DFT results

We ran r²SCAN+rVV10 on the reaction Ge-Se + HCl → Ge-Cl + H-Se of one molecule with one Ge-Se bond in a-GeSe (at one 2.4 Å bond picked as typical, with the attacked Ge bonded to 2 Se and 2 Ge, and the leaving Se to 2 Ge at an angle of 96° to the bond, before the molecule comes) (remark: a learned potential made the glass) and found that its Bader atomic charge Q of the attacked germanium centre is 0.44 e and its Bader charge on the leaving Se atom is -0.52 e.